First-principles data

Si₂Ge≡Si• defect at a HfO₂/SiO₂ dielectric on Si₀.₇₅Ge₀.₂₅(001) pseudomorphic to Si, 0.4 Å into the Si0.75Ge0.25 from interface 1, the upper (001) face of Si0.75Ge0.25 against SiO2, total charge +1, reaction: Si-H + H on an anion → bare Si + H2 / HISS (remark: one path at one site in one model; the same calculation in HSE06 missed its lab check) / transition-state energy relative to an isolated neutral dangling bond, gas-phase H₂ and a hole at the valence-band maximum of Si₀.₇₅Ge₀.₂₅: 0.85 eV / energy of the reaction end point, taking the isolated charge-neutral dangling bond plus H₂(g) plus a hole at the Si₀.₇₅Ge₀.₂₅ VBM as zero: -0.02 eV
dissociation of adsorbed CH₃NCH into CH₂NCH* and H* on Si-terminated TaSi₂(101̄2) / rev-vdW-DF2 (remark: this method missed its lab check) / forward barrier Ea,fwd, referenced to the adsorbed reactant: 1.24 eV
reduced-density amorphous InGaZnO₄ (ρ = 4.75 g cm⁻³), O atom (neighbours In at 2.07 Å (which has 5 O), In at 2.09 Å (4 O), In at 2.17 Å (5 O); 2.3 Å from the defect) at an O vacancy (charge +1; the missing O was bonded to 3 In; nearest metals In at 1.8 Å, In at 2.0 Å, In at 2.2 Å, Zn at 3.2 Å and Zn at 3.4 Å) / HSE06 on r2SCAN geometries (remark: a learned potential made the glass; this form is never the stable one in HSE06) / site-projected s spin magnetisation (PAW sphere): 0.006 electrons / p spin population ρp inside the atom's PAW sphere: 0.076 electrons
monoclinic P21/c HfO₂ with 6.25% cation-site In doping and 1.56% of O sites vacant for charge compensation, stress-free, one quasi-random Hf30In2O63 cell / r2SCAN+rVV10 / ECN(In): 6.0 / mean bond distance of In to its bonded neighbours: 2.168 Å / ECN(Hf): 6.7 / mean bond distance of Hf to its bonded neighbours: 2.124 Å / ECN(O): 3.4 / mean bond distance of O to its bonded neighbours: 2.127 Å